First-principles data

* hexagonal niobium silicide NbSi2 (space group P6_222, no. 180), free-standing (10-11) nanofilm (thickness 0.43 nm), 11 atomic planes, both surfaces truncated at the Si plane 0.67 Å above the next Si plane, current in the [1-210] direction at 300 K: r²SCAN (remark: not checked against measurements; the relaxation wasn't fully converged; magnetic here, unlike the bulk, perhaps spuriously; functionals differ widely on its moments; very sensitive to the Fermi level) ballistic conductance per width (Fermi level shifted by -0.2 eV) 2.45 G₀/nm, ballistic conductance per width (Fermi level shifted by -0.1 eV) 1.77 G₀/nm, ballistic conductance per width (Fermi level shifted by +0.1 eV) 1.99 G₀/nm, ballistic conductance per width (Fermi level shifted by +0.2 eV) 2.13 G₀/nm
* hydroxyl-covered m-ZrO2(-111) with terminal OH at 2.3/nm², bridging OH at 2.3/nm² and H2O at 2.3/nm², C atom (in C9H24HfN3; bonded to 2 H, N and C; one of 3 alike) of the adsorbed product of the step O-H* + Hf(NEtMe)4 → O-Hf(NEtMe)3* + HNEtMe, surface coverage 0.75 nm⁻²: r2SCAN ΔSCF on r2SCAN+rVV10 geometries (remark: not checked against measurements; the product may have lower forms) core-level C 1s binding-energy shift (relative to C bonded to 2 H, N and C in gaseous Hf(NEtMe)4) -0.82 eV, initial-state part of the C 1s shift (relative to C bonded to 2 H, N and C in gaseous Hf(NEtMe)4) 0.15 eV, final-state (screening) part of the C 1s shift (relative to C bonded to 2 H, N and C in gaseous Hf(NEtMe)4) -0.97 eV